Calculations on NbVO5 in Pnma, No. 62 with vdW-DF2 (remark: doubtful: it includes the strain energy of another functional's geometry) yield an E_form of -2.88 eV per atom.

Calculations on MoAlSi in Fdd2, No. 43 with DFT-r2SCAN yield an E_form of -0.40 eV per atom.

With DFT-PBEsol, we obtain for KBSiS4 in I-4, No. 82 a cell volume per atom of 22.0 Å3/atom.

With DFT (LDA), we obtain for KAgO2 in C2/c, No. 15 a cell volume per atom of 18.2 Å3/atom.

With r²SCAN+rVV10, we obtain for Mg2ScTaO6 in R3, No. 146 a theoretical electronic band gap of 4.95 eV.

With mBEEF, we obtain for Mn2Fe3 in Fmmm, No. 69 (remark: doubtful: it includes the strain energy of another functional's geometry) an E_form of 0.22 eV per atom.

With DFT-r2SCAN, we obtain for Y4LaAl5 in P4/mmm a cell volume per atom of 24.2 Å3/atom.

Calculations on GaAl2N3 in Imm2, No. 44 (+2% (001) biaxial strain) with DFT-r2SCAN (remark: without LO-TO splitting) yield a top zone-centre optical mode of 716 cm-1.

With r²SCAN+SOC, we obtain for NaGaSSe in I212121, No. 24 a cell volume per atom of 24.5 Å3/atom.

Calculations on LuFClI in R3m with r²SCAN+D3(BJ) yield an elastic constant C33 of 27.02 GPa, an elastic constant C44 of 6.44 GPa and a Poisson's ratio from the Hill-averaged bulk and shear moduli of 0.293.

With DFT-PBEsol, we obtain for Mg3La in Pm-3m a D(E) averaged from about 0.2 eV below to about 0.2 eV above EF of 1.159 states/eV per atom, a Fermi-surface average of vF of 3.118 10⁵ m/s, a directionally averaged bare plasma frequency of 3.768 eV and an orientationally averaged ρλ figure of merit of 13.72 10⁻¹⁶ Ω m².

With DFT-PBEsol, we obtain for alpha-AgGaO2 in R-3m an isotropic shear modulus μ (Hill approximation) of 49.01 GPa, a Young's modulus E in the Hill approximation of 133.1 GPa, a highest zone-center phonon frequency of the computed cell of 652.7 cm-1 and a Poisson's ratio from the Hill-averaged bulk and shear moduli of 0.358.